First-principles data

N₂H₉InP₂O₈ in #43 by r²SCAN shifted to the HSE06 gap => refractive index at long wavelengths 1.60, electronic permittivity 2.55, refractive index at 589 nm 1.61, birefringence at long wavelengths 0.009, birefringence at 589 nm 0.009, Abbe number 74
Ca₄RhIr in #15 by DFT-r2SCAN => permittivity at 633 nm (ε1) -1.7, permittivity at 633 nm (ε2) 13
sodium gadolinium fluoride in #141 by DFT-r2SCAN => volume 14 Å³/atom
Ta₂Fe₃Pt₄ in #12 by DFT-r2SCAN => volume 15 Å³/atom